r2SCAN predicts that Na3Cu3Zn2NiO6 (space group P31m) has a computed band-gap energy of 0.00 eV.
HSE06+D3 gives Ca2PbCl6 (space group P-31m) (P-31m order with 33% unlike pairs) a computed band-gap energy of 4.58 eV.